Calculated properties

Task: estimate the r2SCAN result for a neutral vacancy on the In sublattice (V_{In}) (site 1 of 4) in trigonal In4GaAlSb6 in P3m1 (simulation box of 36 atoms).
Answer: average nearest-neighbor outward relaxation at the defect site -0.363 Å and maximum host-atom displacement 0.410 Å

Task: estimate the r2SCAN result for a neutral vacancy on the Sb sublattice (V_{Sb}) (next to 4 Ga) in monoclinic In3Ga3Al2Sb8 in Cm (simulation box of 48 atoms).
Answer: average nearest-neighbor outward relaxation at the defect site -0.353 Å and maximum host-atom displacement 0.648 Å

Q: What does r2SCAN give for a neutral vacancy on the F sublattice (V_{F}) (site 1 of 4) in tetragonal BaBr2F8 in I-4 (simulation box of 44 atoms)?
A: The average nearest-neighbor outward relaxation at the defect site is -0.150 Å and the maximum host-atom displacement is 1.110 Å.

Task: estimate the r2SCAN result for a neutral vacancy on the Co sublattice (V_{Co}) in orthorhombic NbCoAs in Pnma (simulation box of 24 atoms).
Answer: average nearest-neighbor outward relaxation at the defect site -0.092 Å and maximum host-atom displacement 0.124 Å

Task: estimate the r2SCAN result for a neutral Mg vacancy (site 3 of 3) in Mg3YPd4 in P4/mmm (32-atom cell).
Answer: average nearest-neighbor outward relaxation at the defect site -0.044 Å and maximum host-atom displacement 0.053 Å

Q: What does r2SCAN give for a neutral vacancy on the Ag sublattice (V_{Ag}) in monoclinic NiAgS4 in P2/c (simulation box of 24 atoms)?
A: The average nearest-neighbor outward relaxation at the defect site is -0.098 Å and the maximum host-atom displacement is 0.408 Å.

Q: What does r2SCAN give for a neutral vacancy on the Zr sublattice (V_{Zr}) in tetragonal Zr2WSi2 in P4/mbm (simulation box of 30 atoms)?
A: The average nearest-neighbor outward relaxation at the defect site is -0.126 Å and the maximum host-atom displacement is 0.203 Å.

Q: What does r2SCAN give for a neutral Si-on-C antisite defect (Si_{C}) in monoclinic SnSi10C in Pm (simulation box of 72 atoms)?
A: The average nearest-neighbor outward relaxation at the defect site is 0.323 Å and the maximum host-atom displacement is 0.375 Å.